First-principles data

perovskite SrTiO3 with 2 Sc for Ti and 1 O vacancy in 8 formula units, lowest arrangement found, stress-free, space group Pm, pseudocubic axes a ≤ b ≤ c / DFT (LDA) (remark: not checked against measurements; the cell is polar, so this may be a frozen ferroelectric's response; its symmetry isn't settled; omits the quantum motion that keeps real SrTiO3 non-polar; includes local shifts around the defects) / ionic polarization from formal charges 5.1 μC/cm²